compound & symmetry & case & theory & remark & result \\
\hline
bare Si(001)-2×1 surface & - & reaction SiH3CH3(g) → SiH2CH3* + H* (dissociative adsorption; SiH2CH3 goes to the P atom and H to the Si atom) at the two atoms of one dimer (bare Si and bare P), surface supercell of 2.36 nm² & r2SCAN+rVV10 & this method missed its lab check on barriers & E$_a$ (relative to the adsorbed state) 0.28 eV; E$_{TS}$ − E(separated reactants) -0.02 eV; reverse activation barrier E$_a$(rev) 1.65 eV; overall kinetic barrier (largest cumulative energy climb between any state and a later one) 0.28 eV \\
HfF4(100) & - & reaction Hf* + F* + Zn(C2H5)2(g) → Hf(C2H5)* + ZnF(C2H5)(g) at a top Hf atom (originally bonded to 6 F), 1.52 nm² cell & RPBE//r2SCAN+rVV10 & not checked against measurements & ΔE of ligand uptake 1.37 eV \\
interstitial O at the coincidence interface of Si-terminated CoSi2(111) with Ta-terminated WC-type TaN(0001) & - & one solute atom per 0.86 nm², matched at 7:12 surface cells, rotated by 10.9°, TaN strained by -2.2% and -2.2% & PBEsol & not checked against measurements; an idealized interface, with no sites tried inside the TaN & minimum segregation energy over all sites, referenced to an interstitial site in bulk CoSi$_2$ (negative = attractive) -1.64 eV \\
amorphous phase of In-Ga-Zn-O with 4:1:1 cation stoichiometry & - & O atom (bonded to 3 In and 1 Zn at 1.96 to 2.25 Å), defect-free quenched configuration #4 & r2SCAN with semicore states & such values missed their lab check; a learned potential made the glass & ¹⁷O NMR quadrupolar coupling parameter C_Q 4.49 MHz \\
interstitial H near the Si$_3$N$_4$/Si(001) interface & - & 0.5 Å into the Si from interface 1, bonded to 1 N at charge +1, bonded to 1 Si at charge -1, Fermi level at the VBM of Si, against H2 molecules & HISS & one site in one model; its depth differs with its charge; not checked against measurements & defect formation energy in charge state +1 -0.58 eV; defect formation energy in charge state -1 1.68 eV \\
gaseous ZnBr2⁺ & - & doublet, cation of: zinc dibromide & ωB97X-D3(BJ) & - & energy of zero-point vibrations 0.041 eV \\
the reaction Ta(N(CH3)2)2(NH)* → Ta(N(CH3)2)2* + NH* on N-terminated ε-TaN(10-11) & - & - & rev-vdW-DF2 & the saddle has no imaginary mode on a rigid slab; the barrier may be too low, as DFT didn't follow the whole path & transition-state Ta–N bond length for the bond being broken 3.27 Å; net Bader charge of the adsorbate at the transition state -0.46 e; ΔZPE‡ (forward) -0.02 eV \\
hydroxylated MgO(111) surface (13.1 bridging OH per nm²) after adsorption of 2.2 HF per nm² & - & cell area 0.92 nm² & r2SCAN+rVV10 & a rebuilt layer, which a real surface needn't reach & initial mean Bader charge of surface Mg later bonded to 1 added F 1.75 e; ⟨q$_{Bader}$⟩ after modification, surface Mg coordinated by 1 added F 1.75 e; mean d(Mg–O) of intact back bonds, pre-modification, surface Mg receiving 1 added F 2.067 Å; mean interatomic distance along intact Mg–O back bonds in the modified surface, for surface Mg binding 1 added F 2.056 Å \\
third intermediate in the aqueous cleavage of the Si-O bond of SiF3-OSi(OH)2F (a cluster model of SiO2) by HF & - & 3 further explicit waters, etchant at 1 mol/L, associative path; at this point: adduct & B3LYP-D4/C-PCM & - & silicon–oxygen separation along the bond to the leaving group 1.909 Å \\
monoclinic hafnia & P2$_1$/c & argon in an interstitial position ($\mathrm{Ar_{i}}$), under the most favourable growth conditions for the dopant, Δμ_Ar = 0 eV relative to the elemental phase & r2SCAN with HSE06 band edges & a lower state may be missing; the defect may not keep this charge in a larger cell; not checked against measurements & charge-state -2 formation energy (E$_F$ at the VB maximum) 18.57 eV \\
hexagonal lanthana & P$\bar{3}$m1 & oxygen–lanthanum divacancy ($\mathrm{Vac_{O}}$–$\mathrm{Vac_{La}}$), -1 charge state, on the oxygen site with 4 lanthanum neighbors between 2.37 and 2.45 Å & r²SCAN & such values missed their lab check, which had only other elements & initial-state La 3d core-level shift (CLS) in binding energy vs. pristine bulk, mean over 2 atoms 3.1 Å from the defect centre -0.15 eV; initial-state La 3d core-level binding energy shift relative to the pristine crystal for an atom 3.3 Å from the defect center -0.12 eV; initial-state La 3d core-level binding energy shift relative to the pristine crystal for an atom 3.4 Å from the defect center -0.09 eV; initial-state La 3d core-level shift (CLS) in binding energy vs. pristine bulk, mean over 2 atoms 4.4 Å from the defect centre 0.07 eV; initial-state La 3d core-level shift (CLS) in binding energy vs. pristine bulk, mean over 2 atoms 5.3 Å from the defect centre -0.32 eV \\
layered hexagonal (held flat) AlN with Ca on 4.17% of the cation sites and Ta on 2.08% of the cation sites & - & stress-free, one quasi-random Al45Ca2TaN48 cell & r²SCAN & not checked against measurements & a-axis lattice constant 3.329 Å; c-axis length 4.190 Å \\